Zr<sub>2</sub>CoAu<sub>3</sub> (P4mm)
functional: PBEsol+DMFT
largest long-lived d-shell local moment in the paramagnetic state: 0.659 Bohr magnetons
maximum short-time (τ = 0) d-shell moment: 1.510 Bohr magnetons
quasiparticle mass enhancement: 2.031

Ba5Bi2OSe (P4/mmm), on the lattice of Ba5Bi2OTe
functional: PBEsol
elastic tensor component C<sub>13</sub>: 16.39 GPa
elastic tensor component C<sub>33</sub>: 54.77 GPa
elastic tensor component C<sub>44</sub>: 16.80 GPa
Poisson's ratio ν<sub>H</sub> in the Hill approximation: 0.240
polycrystalline longitudinal sound velocity: 3.118 km s⁻¹
polycrystalline transverse sound velocity: 1.824 km s⁻¹

TaNbCN (R-3m)
functional: SevenNet-0 (machine-learned potential)
atomic volume: 11.2 Å³ per atom

Sr<sub>2</sub>Y<sub>2</sub>O<sub>2</sub>S<sub>3</sub> (C2/m), cell parameters taken from Sr<sub>2</sub>Bi<sub>2</sub>O<sub>2</sub>S<sub>3</sub>
functional: EV93
remark: doubtful
average electron effective mass: 0.78 m_e